Zn<sub>2</sub>CaO<sub>3</sub> in No. 71 was studied in optB88-vdW, where its bulk modulus equals 129 GPa.
Within PET-OMat-S (machine-learned potential), Cu<sub>4</sub>Ru<sub>3</sub> in No. 160 is found to have a bulk modulus of 189 GPa.
Within MACE-MPA-0 (machine-learned potential), GaCo<sub>2</sub>CuTe<sub>4</sub> in No. 121 (remark: not the ground state) is found to have a bulk modulus of 43 GPa.
NiCo<sub>2</sub>Ti<sub>3</sub>Si<sub>3</sub> in No. 38 was studied in MACE-MPA-0 (machine-learned potential), where its bulk modulus equals 184 GPa.
Within PBEsol, SbInO<sub>3</sub> in No. 62 is found to have a bulk modulus of 125 GPa.
Within HSEsol, CaAg<sub>2</sub>Ge in No. 225 is found to have a bulk modulus of 69 GPa.
Ag5Au2 in I4/mmm was studied in EAM (force field), where its bulk modulus equals 111 GPa.
Bi<sub>5</sub>InSr<sub>2</sub> in No. 139 (in the Ca<sub>2</sub>InBi<sub>5</sub> lattice) was studied in PET-OMat-S (machine-learned potential), where its bulk modulus equals 49 GPa.
Within PET-OMat-S (machine-learned potential), ordered Sn<sub>0.5</sub>Ge<sub>2.5</sub>Pb in No. 25 is found to have a bulk modulus of 42 GPa.
AgHfSi<sub>2</sub> in No. 129 was studied in PET-OMat-S (machine-learned potential), where its bulk modulus equals 121 GPa.
Mn<sub>2</sub>GeAl in No. 123 was studied in PBEsol, where its bulk modulus equals 182 GPa.
Within MACE-MPA-0 (machine-learned potential), Co<sub>2</sub>Fe<sub>5</sub> in No. 12 is found to have a bulk modulus of 210 GPa.
FeIn<sub>2</sub>BiO<sub>6</sub> in No. 146 was studied in r2SCAN (remark: not the ground state), where its bulk modulus equals 165 GPa.
Within r2SCAN, YInHf2O7 in Imma (on the lattice of YInIr2O7) is found to have a bulk modulus of 263 GPa.
HgNi<sub>2</sub>AgSc<sub>4</sub> in No. 166 was studied in PET-OMat-S (machine-learned potential), where its bulk modulus equals 90 GPa.
Within PBEsol, Lu6In2N in Fm-3m is found to have a bulk modulus of 74 GPa.
Within PBEsol, RhPtMnTa in No. 119 is found to have a bulk modulus of 236 GPa.
TaSr<sub>2</sub>O<sub>4</sub> in No. 139 was studied in MACE-MPA-0 (machine-learned potential), where its bulk modulus equals 127 GPa.
Within r2SCAN, In<sub>3</sub>ScC<sub>3</sub> in No. 194 is found to have a bulk modulus of 125 GPa.
Within PET-OMat-S (machine-learned potential), KNi2IO6 in R3 (remark: not the ground state) is found to have a bulk modulus of 101 GPa.
Within r2SCAN, PbAu<sub>3</sub>Mg<sub>4</sub> in No. 166 is found to have a bulk modulus of 70 GPa.
Within PET-MAD-S 1.6+D3(BJ) (machine-learned potential), AsAt<sub>3</sub> in No. 148 is found to have a bulk modulus of 10 GPa.
ZnCN<sub>2</sub> (zinc cyanamide) in No. 194 was studied in r2SCAN, where its bulk modulus equals 125 GPa.
Within SevenNet-l3i5 (machine-learned potential), TiAg<sub>2</sub>Sr<sub>2</sub>Se<sub>5</sub> in No. 12 is found to have a bulk modulus of 52 GPa.